Calculated properties

## Ti5VC5 (space group C2/m)
DFT-r2SCAN results
electric field gradient Vzz at V: -2.18 ×10²¹ V/m²
asymmetry parameter of the electric field gradient at V: 0.97
absolute value of the nuclear quadrupole coupling constant of vanadium: 2.74 MHz
V NQR frequency ν_NQR (highest line): 0.528 MHz

## Sc6Ir5In (space group Immm)
DFT-r2SCAN results
Sc 3d partial density of states at the Fermi level per eV per Sc atom: 0.099
Ir 5d partial density of states at the Fermi level per eV per Ir atom: 0.22
In 5s partial density of states at the Fermi level per eV per In atom: 0.078
In 5p partial density of states at the Fermi level per eV per In atom: 0.17

## La3In2Al2 (space group C2/m)
DFT-r2SCAN results
density of states at the Fermi level: 0.70 per eV per atom

## InSbSeS2 (space group P21/m)
r2SCAN+rVV10 results
Pugh's ratio B/G: 1.61
longitudinal wave velocity: 2.93 km/s
shear wave velocity: 1.71 km/s
Debye velocity: 1.89 km/s
ΘD: 190 K
glass limit of κ_lat: 0.40 W/(m K)